Computed values

With DFT (r2SCAN), we obtain for triclinic Al<sub>3</sub>B<sub>4</sub>CGaN<sub>7</sub> (P1, no. 1) (dopants on nearby sites) (remark: doubtful: the cells may differ in a second way, such as a distortion that only some of them made, so their differences needn't come from the stated change) a binding energy E<sub>b</sub> of the defect pair (negative for attraction) of -4.198 eV.
With HSE03, we obtain for monoclinic Hf<sub>9</sub>In<sub>2</sub>Ga<sub>25</sub> intermetallic (C2/m, no. 12) (dopants on nearby sites) (remark: doubtful: it includes the strain energy of another functional's geometry) a binding energy E<sub>b</sub> of the defect pair (negative for attraction) of -0.008 eV.
Calculations on triclinic Ge<sub>6</sub>SbSi<sub>9</sub> (P1, no. 1) (dopants on nearby sites) with GFN1-xTB (tight binding) (remark: doubtful: the reference from which the result counts may be unsound) yield a binding energy E<sub>b</sub> of the defect pair (negative for attraction) of 0.435 eV.
Calculations on triclinic C<sub>5</sub>NSi<sub>5</sub>W (P1, no. 1) (dopants on nearby sites) with r2SCAN-L (remark: doubtful: it includes the strain energy of another functional's geometry) yield a binding energy E<sub>b</sub> of the defect pair (negative for attraction) of 0.004 eV.
With r2SCAN+SOC, we obtain for monoclinic Ta<sub>7</sub>PbW<sub>8</sub> intermetallic (C2/m, no. 12) (dopants on nearby sites) (remark: doubtful: it includes the strain energy of another functional's geometry) a binding energy E<sub>b</sub> of the defect pair (negative for attraction) of -0.150 eV.
Calculations on triclinic Ir<sub>4</sub>SnP<sub>11</sub> (iridium tin phosphide) (P1, no. 1) (intermediate pair) with hybrid DFT (HSE06) (remark: doubtful: it includes the strain energy of another functional's geometry) yield a binding energy E<sub>b</sub> of the defect pair (negative for attraction) of -0.351 eV.
With DFT (r2SCAN), we obtain for ZnIn5As5Sb (Fmm2) (far pair) (remark: doubtful: the reference from which the result counts may be unsound) a binding energy E<sub>b</sub> of the defect pair (negative for attraction) of -0.060 eV.
Calculations on Zr7TaAu2C4As2 (Cm) (close pair) with WC (remark: doubtful: it includes the strain energy of another functional's geometry) yield a binding energy E<sub>b</sub> of the defect pair (negative for attraction) of -0.005 eV.
With r2SCAN+rVV10, we obtain for triclinic F<sub>13</sub>SSr<sub>4</sub>Zn<sub>3</sub> (P1, no. 1) (widely separated impurity pair) (remark: doubtful: the reference from which the result counts may be unsound) a binding energy E<sub>b</sub> of the defect pair (negative for attraction) of -0.573 eV.
Calculations on orthorhombic Pt<sub>4</sub>In<sub>7</sub>Fe intermetallic (Immm, no. 71) (dopants on nearby sites) with DFT (PBEsol) (remark: doubtful) yield a binding energy E<sub>b</sub> of the defect pair (negative for attraction) of -0.123 eV.
Calculations on Y7TaIr6Au2 (I4/mmm) (middle pair) with DFT (PBEsol) (remark: doubtful) yield a binding energy E<sub>b</sub> of the defect pair (negative for attraction) of -0.016 eV.
With DFT (r2SCAN), we obtain for triclinic Au<sub>3</sub>La<sub>3</sub>Ni<sub>3</sub>SbSn<sub>5</sub> (P1, no. 1) (dopants on nearby sites) (remark: doubtful: the reference from which the result counts may be unsound) a binding energy E<sub>b</sub> of the defect pair (negative for attraction) of 0.025 eV.
Calculations on triclinic In<sub>5</sub>GaAl<sub>3</sub>As<sub>9</sub> (indium gallium aluminum arsenide) (P1, no. 1) (intermediate pair) with r2SCAN0 (remark: doubtful: it includes the strain energy of another functional's geometry) yield a binding energy E<sub>b</sub> of the defect pair (negative for attraction) of 0.089 eV.
With mBEEF, we obtain for triclinic N<sub>11</sub>OSc<sub>6</sub>Y<sub>6</sub> (P-1, no. 2) (dopants on nearby sites) (remark: doubtful: it includes the strain energy of another functional's geometry) a binding energy E<sub>b</sub> of the defect pair (negative for attraction) of 0.274 eV.
Calculations on Mo10B5C (F222) (far pair) with DFT (PBEsol) (remark: doubtful: the cell, or its vacuum, may be too small for this result) yield a binding energy E<sub>b</sub> of the defect pair (negative for attraction) of -0.029 eV.
With PET-OMAD-S+D3(BJ) (machine-learned potential), we obtain for monoclinic Ag<sub>4</sub>Bi<sub>2</sub>Sb<sub>2</sub>Se<sub>7</sub>Te (P2/m, no. 10) (widely separated impurity pair) a binding energy E<sub>b</sub> of the defect pair (negative for attraction) of 0.051 eV.
Calculations on triclinic AlGe<sub>9</sub>Si<sub>2</sub> (P-1, no. 2) (widely separated impurity pair) with mBEEF (remark: doubtful: it includes the strain energy of another functional's geometry) yield a binding energy E<sub>b</sub> of the defect pair (negative for attraction) of 0.030 eV.
Calculations on triclinic Mg<sub>3</sub>Pb<sub>12</sub>S<sub>10</sub>Se<sub>3</sub>Te<sub>2</sub> (P1, no. 1) (widely separated impurity pair) with r2SCAN+SOC (remark: doubtful: it includes the strain energy of another functional's geometry) yield a binding energy E<sub>b</sub> of the defect pair (negative for attraction) of -0.053 eV.
With DFT (PBEsol), we obtain for Cd3Zn13Au2Se12Te6 (P1) (far pair) (remark: doubtful: the reference from which the result counts may be unsound) a binding energy E<sub>b</sub> of the defect pair (negative for attraction) of 0.008 eV.
Calculations on monoclinic Pd<sub>18</sub>Tl<sub>2</sub>In<sub>25</sub> intermetallic (C2/m, no. 12) (dopants on nearby sites) with CHGNet 0.3.0 (machine-learned potential) yield a binding energy E<sub>b</sub> of the defect pair (negative for attraction) of -0.024 eV.
Calculations on monoclinic IMo<sub>2</sub>SSe<sub>6</sub>Ta<sub>2</sub> (Cm, no. 8) (widely separated impurity pair) with MS0 (remark: doubtful: it includes the strain energy of another functional's geometry) yield a binding energy E<sub>b</sub> of the defect pair (negative for attraction) of 0.178 eV.